Relaxed structures from a DFT study of the etch step (*N)SiF3 + HCl(g) → *NH + SiClF3(g) (HCl breaking the last Si-N back bond; once the site has reacted with 2 HF) on amorphous Si3N4 with 4.3 NH2 and 4.3 NH per nm²

They can include metastable forms, forms that only their symmetry keeps from distorting, and reference structures, such as a clean host or a free molecule. Many lattices were held, and may come from another functional. Learned potentials proposed many of the starting structures, and made any amorphous part.

A slab (3 F, 28 H, 45 N and 31 Si atoms), relaxed in r2SCAN+rVV10 with the first 39 atoms held:
107
Lattice="10.7284 0 0 0.5929 10.8538 0 0 0 25" pbc="T T F"
H 2.188 4.547 6
H 5.754 2.33 6.18
H 10.494 4.261 6.169
H 3.997 7.335 6.398
H 6.981 8.052 6.418
H 3.483 2.948 6.589
H 6.258 10.457 6.727
H 5.228 4.859 6.786
Si 1.007 4.577 6.898
H 1.956 8.568 7.009
H 10.335 1.802 7.179
N 3.734 6.919 7.282
Si 5.192 1.868 7.478
N 3.711 2.662 7.536
N 8.811 6.255 7.483
H 2.967 10.382 7.474
N 5.474 0.144 7.553
H 8.732 0.884 7.606
H 11.187 8.916 7.608
N 0.959 6.191 7.706
Si 7.428 7.49 7.714
N 8.138 0.096 7.828
Si 4.791 5.75 7.882
Si 2.231 7.385 7.867
N 10.335 8.554 8.019
N 1.193 3.546 8.275
Si 10.277 6.88 8.401
N 3.258 10.443 8.433
Si 10.619 2.415 8.501
N 6.178 6.616 8.522
Si 6.697 0.455 8.707
N 6.376 2.136 8.839
Si 2.889 3.427 8.774
Si 9.291 9.658 8.783
Si 8.696 4.95 8.914
N 7.897 8.588 8.904
N 9.094 3.269 8.985
N 3.942 4.813 9.137
N 2.371 7.853 9.543
Si 2.241 0.79 9.617
N 0.528 1.143 9.573
Si 3.474 9.256 9.632
Si 7.526 3.035 9.784
N 9.802 5.943 9.777
N 7.249 4.734 9.856
N 3.085 2.245 10.011
N 4.96 8.617 10.019
Si 6.625 8.916 10.043
Si 6.417 6.195 10.212
N 9.619 10.55 10.304
N 7.061 10.542 10.355
Si 3.931 5.059 10.834
N 3.375 10.552 10.816
Si 10.496 0.276 10.915
Si 1.953 7.058 11.089
N 7.003 7.585 11.093
N 2.317 5.344 11.282
N 5.013 6.247 11.262
N 8.025 2.589 11.381
Si 10.032 5.747 11.443
Si 8.385 10.376 11.5
N 4.624 3.726 11.635
Si 4.687 7.912 11.633
N 0.908 9.679 11.63
Si 3.571 2.426 11.665
N 11.088 7.063 11.693
N 10.591 4.16 11.859
H 7.262 2.87 11.998
N 2.996 7.972 12.161
N 10.473 1.37 12.284
Si 9.523 2.844 12.279
N 8.903 8.86 12.312
Si 4.188 10.605 12.324
Si 1.487 4.306 12.439
Si 10.564 8.551 12.375
N 4.439 1.214 12.545
H 5.07 4.016 12.497
N 8.69 6.005 12.469
Si 7.895 7.497 12.536
N 2.155 2.701 12.598
N 5.194 9.256 12.612
Si 2.026 9.292 12.893
N 7.487 0.328 12.967
H 7.398 1.323 12.986
H 8.625 5.323 13.226
Si 1.21 1.396 13.268
N 2.793 10.753 13.38
H 5.672 9.127 13.494
H 8.619 10.837 13.748
N 8.935 3.305 13.844
N 0.734 8.702 13.876
N 1.585 5.095 13.964
H 2.179 5.911 14.025
N 7.055 7.588 14.039
Si 4.905 1.544 14.119
F 6.078 2.619 14.162
H 8.203 2.779 14.302
H 9.691 3.45 14.506
H 6.802 6.727 14.504
H 0.814 7.916 14.508
H 7.4 8.256 14.715
H 1.652 4.523 14.793
F 5.343 0.274 14.942
N 0.728 1.883 14.852
F 3.809 2.229 15.038
H 10.692 1.339 15.237
H 1.493 1.872 15.517

A slab (1 Cl, 3 F, 29 H, 45 N and 31 Si atoms), relaxed in r2SCAN+rVV10 with the first 39 atoms held:
109
Lattice="10.7284 0 0 0.5929 10.8538 0 0 0 25" pbc="T T F"
H 2.188 4.547 6
H 5.754 2.33 6.18
H 10.494 4.261 6.169
H 3.997 7.335 6.398
H 6.981 8.052 6.418
H 3.483 2.948 6.589
H 6.258 10.457 6.727
H 5.228 4.859 6.786
Si 1.007 4.577 6.898
H 1.956 8.568 7.009
H 10.335 1.802 7.179
N 3.734 6.919 7.282
Si 5.192 1.868 7.478
N 3.711 2.662 7.536
N 8.811 6.255 7.483
H 2.967 10.382 7.474
N 5.474 0.144 7.553
H 8.732 0.884 7.606
H 11.187 8.916 7.608
N 0.959 6.191 7.706
Si 7.428 7.49 7.714
N 8.138 0.096 7.828
Si 4.791 5.75 7.882
Si 2.231 7.385 7.867
N 10.335 8.554 8.019
N 1.193 3.546 8.275
Si 10.277 6.88 8.401
N 3.258 10.443 8.433
Si 10.619 2.415 8.501
N 6.178 6.616 8.522
Si 6.697 0.455 8.707
N 6.376 2.136 8.839
Si 2.889 3.427 8.774
Si 9.291 9.658 8.783
Si 8.696 4.95 8.914
N 7.897 8.588 8.904
N 9.094 3.269 8.985
N 3.942 4.813 9.137
N 2.371 7.853 9.543
Si 2.247 0.796 9.608
N 0.534 1.147 9.563
Si 3.458 9.26 9.645
Si 7.518 3.044 9.784
N 9.794 5.95 9.782
N 7.25 4.744 9.858
N 3.094 2.247 10.005
N 4.955 8.639 9.997
Si 6.608 8.937 10.006
Si 6.393 6.2 10.215
N 7.069 10.548 10.343
N 9.633 10.569 10.283
Si 3.928 5.043 10.837
N 3.353 10.569 10.821
Si 10.522 0.257 10.898
Si 1.994 7.063 11.118
N 6.893 7.642 11.134
N 4.991 6.245 11.236
N 2.329 5.332 11.324
N 8.023 2.607 11.396
Si 10.022 5.775 11.449
Si 8.409 10.351 11.466
N 4.645 3.712 11.627
Si 4.776 7.927 11.641
N 0.911 9.663 11.62
Si 3.577 2.423 11.659
N 0.39 7.052 11.704
N 10.554 4.181 11.907
H 7.261 2.862 12.024
Si 9.549 2.814 12.219
N 3.048 8.017 12.153
N 8.906 8.835 12.228
N 10.495 1.367 12.257
Si 4.146 10.604 12.343
Si 10.562 8.539 12.366
H 5.082 4.02 12.489
Si 1.465 4.311 12.482
N 8.667 6.026 12.456
N 4.42 1.206 12.561
N 2.156 2.711 12.58
Si 7.849 7.509 12.55
N 5.167 9.275 12.7
N 7.435 0.265 12.929
Si 2.016 9.276 12.905
H 6.113 9.612 12.864
H 7.18 1.23 12.961
Si 1.232 1.399 13.269
H 8.848 5.682 13.412
N 2.758 10.752 13.393
H 8.485 10.781 13.763
N 0.71 8.709 13.868
N 9.054 2.979 13.977
N 6.979 7.448 14.002
Si 4.883 1.589 14.13
F 6.11 2.618 14.097
N 1.421 4.915 14.066
H 8.166 2.557 14.237
H 6.36 8.166 14.342
H 9.062 3.951 14.41
H 9.831 2.479 14.507
H 0.586 5.312 14.498
H 2.261 5.153 14.573
H 0.74 7.974 14.564
H 7.44 6.944 14.757
N 0.706 1.853 14.856
F 5.343 0.347 14.973
F 3.825 2.35 15.013
H 1.176 2.676 15.224
H 0.726 1.108 15.543
Cl 9.299 5.588 15.523

A slab (3 F, 28 H, 45 N and 31 Si atoms), relaxed in r2SCAN+rVV10 with the first 39 atoms held:
107
Lattice="10.7284 0 0 0.5929 10.8538 0 0 0 25" pbc="T T F"
H 2.188 4.547 6
H 5.754 2.33 6.18
H 10.494 4.261 6.169
H 3.997 7.335 6.398
H 6.981 8.052 6.418
H 3.483 2.948 6.589
H 6.258 10.457 6.727
H 5.228 4.859 6.786
Si 1.007 4.577 6.898
H 1.956 8.568 7.009
H 10.335 1.802 7.179
N 3.734 6.919 7.282
Si 5.192 1.868 7.478
N 3.711 2.662 7.536
N 8.811 6.255 7.483
H 2.967 10.382 7.474
N 5.474 0.144 7.553
H 8.732 0.884 7.606
H 11.187 8.916 7.608
N 0.959 6.191 7.706
Si 7.428 7.49 7.714
N 8.138 0.096 7.828
Si 4.791 5.75 7.882
Si 2.231 7.385 7.867
N 10.335 8.554 8.019
N 1.193 3.546 8.275
Si 10.277 6.88 8.401
N 3.258 10.443 8.433
Si 10.619 2.415 8.501
N 6.178 6.616 8.522
Si 6.697 0.455 8.707
N 6.376 2.136 8.839
Si 2.889 3.427 8.774
Si 9.291 9.658 8.783
Si 8.696 4.95 8.914
N 7.897 8.588 8.904
N 9.094 3.269 8.985
N 3.942 4.813 9.137
N 2.371 7.853 9.543
Si 2.237 0.793 9.613
N 0.526 1.148 9.573
Si 3.46 9.259 9.64
Si 7.524 3.035 9.786
N 9.795 5.952 9.78
N 7.254 4.742 9.87
N 3.086 2.245 10.009
N 4.956 8.635 9.996
Si 6.61 8.934 10.009
Si 6.394 6.195 10.214
N 7.065 10.545 10.348
N 9.629 10.553 10.291
Si 3.926 5.041 10.836
N 3.349 10.56 10.82
Si 10.504 0.271 10.915
Si 1.991 7.066 11.1
N 6.89 7.639 11.144
N 4.993 6.239 11.24
N 2.321 5.34 11.293
N 8.016 2.557 11.372
Si 10.049 5.754 11.446
Si 8.402 10.355 11.475
N 4.623 3.71 11.642
Si 4.773 7.923 11.635
N 0.902 9.671 11.633
Si 3.564 2.413 11.669
N 0.392 7.055 11.687
N 10.58 4.153 11.852
H 7.247 2.808 11.996
N 3.042 8.005 12.159
N 8.903 8.822 12.243
N 10.458 1.363 12.285
Si 9.51 2.836 12.272
Si 4.134 10.595 12.344
Si 1.477 4.3 12.44
Si 10.564 8.531 12.359
H 5.058 4.012 12.506
N 8.727 6.042 12.489
Si 7.863 7.489 12.549
N 4.414 1.192 12.562
N 2.143 2.692 12.594
N 5.16 9.264 12.708
H 6.107 9.615 12.841
Si 2.012 9.278 12.905
N 7.432 0.251 12.954
H 7.27 1.238 13.005
H 8.516 5.276 13.131
Si 1.188 1.397 13.276
N 2.752 10.751 13.396
N 8.896 3.308 13.821
H 8.528 10.755 13.757
N 0.715 8.677 13.871
N 1.565 5.087 13.967
H 2.185 5.883 14.038
N 6.962 7.416 13.993
Si 4.856 1.547 14.142
F 6.036 2.616 14.156
H 8.178 2.769 14.282
H 6.273 8.098 14.273
H 9.634 3.51 14.488
H 0.791 7.885 14.498
H 1.625 4.504 14.79
H 7.381 6.952 14.785
N 0.705 1.904 14.85
F 5.331 0.302 14.976
F 3.756 2.236 15.049
H 10.655 1.385 15.241
H 1.465 1.893 15.521
